First-principles data

According to HSE06 ΔSCF on r2SCAN+rVV10 geometries, an O atom (in C2H3O2; bonded to C, and to 2 La of the surface; accepting an H bond from O) of the adsorbed product of the step OH* + AcOH → OAc* + H2O on hydroxylated hexagonal La2O3(0001) (10.0 OH/nm²) (θ = 0.83 nm⁻²) (remark: its lab check passed, but had no case like this; one of several forms of this termination; the surface is metastable, as it has a lower form; the substrate's O line converged slowly; the product may have lower forms; a little less sure, as it converged slowly) has an O 1s binding energy shift relative to the substrate peak of 3.60 eV. At the PBEsol ΔSCF on r2SCAN geometries level, an O atom (bonded to 1 Al at 1.78 Å, 2 Mo at 2.02 to 2.15 Å and 1 La at 2.35 Å; bonded to the added La; 1.4 Å outside the electrode's outer plane) at La on Mo's site (0.6 Å outside the electrode's outer plane) in a stack of amorphous Al2O3 between Mo(110) electrodes with 6.2 more O per nm² (remark: atoms' shifts narrowly missed their lab check; one small model of the interface; the stack has a lower, rebuilt form) shows an O 1s chemical shift relative to the same atom in the absence of the defect of -0.10 eV, an initial-state O 1s binding energy shift relative to the same atom in the defect-free structure of -0.35 eV and a final-state (screening) contribution to the O 1s binding energy shift relative to the same atom in the defect-free structure of 0.25 eV. According to r2SCAN ΔSCF, an O atom (neighbours Ga at 1.80 Å (which has 4 O), Ga at 1.85 Å (3 O), Zn at 1.92 Å (4 O); 2.8 Å from the defect) at an O vacancy holding one H (charge -1; as H on metal; the missing O was bonded to 3 Ga; nearest metals Ga at 1.6 Å, Ga at 1.7 Å, Ga at 2.2 Å, Zn at 3.3 Å and Ga at 3.5 Å) in amorphous GaZnO_x (Ga/Zn = 2/1) (remark: not checked against measurements; a learned potential made the glass; metals trap two of the electrons; without the cell's charged background, about 0.2 eV higher per unit of positive charge) has a XPS chemical shift ΔEb of the O 1s level relative to its mean in the defect-free film of -0.49 eV. At the r2SCAN ΔSCF on r2SCAN+rVV10 geometries level, an O atom (bonded to H and O, and to Cu of the surface; one of 2 alike) of intact adsorbed H2O2 on adsorbate-free Cu (100) facet (θ = 0.99 nm⁻²) (remark: not checked against measurements; at best metastable, as a reacted form is lower) shows an O 1s core-level shift relative to O bonded to H and O in gas-phase H2O2 (adsorbate-free surface's work function added) of -3.99 eV, an initial-state part of the O 1s shift (relative to O bonded to H and O in gaseous H2O2, after adding the adsorbate-free surface's work function) of 1.87 eV and a final-state (screening) part of the O 1s shift (relative to O bonded to H and O in gaseous H2O2, after adding the adsorbate-free surface's work function) of -5.86 eV. At the r2SCAN ΔSCF on r2SCAN+rVV10 geometries level, an O atom (in C4H10AlO3; bonded to 2 O) of the adsorbed product of the step O-AlEt2* + O3 → O-AlEt(OOOEt)* (earlier: AlEt3 monomer binds at O-H and loses Et as C2H6) on α-cristobalite SiO2(101) surface with 4.9 single silanol groups per nm² (θ = 0.61 nm⁻²) (remark: not checked against measurements; the product may have lower forms; less sure, as electrons probably drifted into a level that the hole pulls down) shows a core-level O 1s binding-energy shift relative to O bonded to 2 O in gaseous O3 of -7.37 eV and an O 1s CLS, final-state (screening) term, relative to O bonded to 2 O in gaseous O3 of -2.19 eV. At the r2SCAN ΔSCF on HSE06 geometries level, an added O atom (bonded to 1 H at 0.96 Å and 1 Si at 1.64 Å with an angle of 119°; 0.6 Å into the amorphous SiO2 from the interface) at a Si dangling bond (backed by two Si and one Ge, a model of the Pb1 centre) with added OH (charge 0; 0.2 Å into the amorphous SiO2 from the interface) in a stack of SiO2 on the (001) surface of Si0.75Ge0.25 constrained in plane to the silicon lattice (remark: atoms' shifts narrowly missed their lab check; one small model of the interface; the alloy is an ordered stand-in) shows an O 1s BE shift (reference: mean peak position inside the amorphous SiO2, defect absent) of -1.50 eV. At the HSE06 ΔSCF on r2SCAN geometries level, a hydroxyl's O at interstitial H (charge +1) in amorphous InGaO_x (In/Ga = 1/5) (remark: a learned potential made the glass; without the cell's charged background, about 0.2 eV higher per unit of positive charge; some sites include a lasting rearrangement of the glass) shows a ΔBE(O 1s) vs. the defect-free film's O mean, avg. of the 4 sites bonded to 1 In + 2 Ga of 1.43 eV. At the HSE06 ΔSCF on r2SCAN geometries level, an O atom (neighbours Ga at 1.80 Å (which has 4 O), In at 2.10 Å (5 O), In at 2.16 Å (6 O)) in a-In–Ga–Zn–O with cation ratio In:Ga:Zn = 3:2:1 (quenched, defect-free, sample ID 6) (remark: not checked against measurements; a learned potential made the glass) shows a XPS chemical shift ΔEb of the O 1s level relative to its mean in the defect-free film of 0.19 eV. According to PBEsol ΔSCF on HSE06 geometries, an O atom (bonded to 1 H at 1.03 Å, 1 Si at 1.63 Å and 1 Hf at 2.17 Å; bonded to the added H; 0.8 Å into the amorphous SiO2 from the interface) at interstitial H (charge +1; 0.6 Å into the amorphous SiO2 from the interface) in a stack of m-HfO2(001) on a-SiO2 (remark: atoms' shifts narrowly missed their lab check; one small model of the interface) has an O 1s chemical shift relative to the same atom in the absence of the defect of 2.47 eV, an initial-state O 1s binding energy shift relative to the same atom in the defect-free structure of 2.06 eV and a final-state (screening) contribution to the O 1s binding energy shift relative to the same atom in the defect-free structure of 0.41 eV. According to HSE06 ΔSCF on r2SCAN geometries, an O atom (neighbours Ga at 1.93 Å (which has 4 O), In at 2.14 Å (4 O), Ga at 2.22 Å (5 O), In at 2.24 Å (5 O)) in amorphous In-Ga oxide (In:Ga = 3:1) (defect-free, quenched sample 7) (remark: not checked against measurements; a learned potential made the glass) has a XPS chemical shift ΔEb of the O 1s level relative to its mean in the defect-free film of 0.52 eV. At the HSE06 ΔSCF level, an O atom (bonded to 2 Si at 1.66 to 1.67 Å with an angle of 166°; 5.5 Å from the defect's centre; 2.8 Å into the amorphous SiO2 from the Si/SiO2 interface at the channel's lower face) at an O vacancy (charge 0; 2.6 Å into the amorphous SiO2 from the SiO2/HfO2 interface nearest the channel's lower face) in a stack of HfO2/SiO2 on a (001)-oriented silicon substrate (remark: atoms' shifts narrowly missed their lab check; one small model of the interface) shows a shift in the oxygen 1s binding energy from its average in the interior of the amorphous SiO2 on the channel's upper face in the structure without the defect of 0.47 eV. According to PBEsol ΔSCF on r2SCAN+rVV10 geometries, an O atom (bonded to C, and to Ti of the surface) of intact adsorbed COS on clean (100) surface of TiN (θ = 0.86 nm⁻²) (remark: not checked against measurements) has an O 1s BE shift (after adding the work function of the surface without adsorbates, reference: O attached to C in COS vapor) of -6.16 eV. According to r2SCAN ΔSCF on HSE06 geometries, an O atom (bonded to 3 Ga at 1.87 to 1.92 Å; 3.0 Å from the defect's centre; 4.6 Å into the amorphous InGaZnO4 from the other interface) at an O vacancy (charge +2; 6.5 Å into the amorphous InGaZnO4 from the interface) in a stack of amorphous HfO2 on amorphous InGaZnO4 (remark: atoms' shifts narrowly missed their lab check; one small model of the interface) has an O 1s chemical shift relative to the same atom in the absence of the defect of 0.23 eV. At the LAK ΔSCF on r2SCAN geometries level, an O atom (neighbours In at 2.11 Å (which has 5 O), In at 2.18 Å (5 O), In at 2.19 Å (5 O), In at 2.25 Å (6 O)) in a-In–Ga–Zn–O with cation ratio In:Ga:Zn = 10:1:1 (quenched, defect-free, sample ID 7) (remark: not checked against measurements; a learned potential made the glass) shows a XPS chemical shift ΔEb of the O 1s level relative to its mean in the defect-free film of -0.12 eV. At the r2SCAN ΔSCF level, an O atom (neighbours Ga at 1.96 Å (which has 4 O), Ga at 1.96 Å (4 O), In at 2.19 Å (5 O), Zn at 2.21 Å (5 O); 3.25 Å from the defect) at interstitial H (charge -1; as H on metal; nearest metals In at 1.8 Å, In at 3.0 Å, Ga at 3.1 Å, Ga at 3.2 Å and Ga at 3.2 Å) in a-In–Ga–Zn–O with cation ratio In:Ga:Zn = 1:4:1 (remark: not checked against measurements; a learned potential made the glass; usually not the lowest form at this charge; includes a lasting rearrangement of the glass; without the cell's charged background, about 0.2 eV higher per unit of positive charge) shows a XPS chemical shift ΔEb of the O 1s level relative to its mean in the defect-free film of 0.19 eV. At the HSE06 ΔSCF on r2SCAN geometries level, an O atom (neighbours Ga at 1.75 Å (which has 4 O), Zn at 1.90 Å (4 O), In at 2.16 Å (4 O); 3.3 Å from the defect) at an O vacancy with one H 2.5 Å away (charge -1; as H on metal; the missing O was bonded to 2 In and 2 Zn; the metals nearest to the vacant site are In at 1.7 Å, Zn at 1.8 Å, In at 2.1 Å, Zn at 2.3 Å and Ga at 3.4 Å) in amorphous InGaZnO4 of low density (5.24 g/cm³) (remark: not checked against measurements; a learned potential made the glass; it may ionize in a larger cell; metals trap two of the electrons, and in HSE06 such forms are almost never as stable as charge +1; without the cell's charged background, about 0.2 eV higher per unit of positive charge) shows a XPS chemical shift ΔEb of the O 1s level relative to its mean in the defect-free film of -0.51 eV.